Calculated properties

At the HSE06 on r2SCAN geometries level, a Ga atom (bonded to 5 O at 1.88 to 2.00 Å) in amorphous InGaZnO4 (defect-free, quenched sample 3) (remark: such values missed their lab check; a learned potential made the glass) shows a quadrupole coupling C_Q of ⁷¹Ga of -7.5 MHz.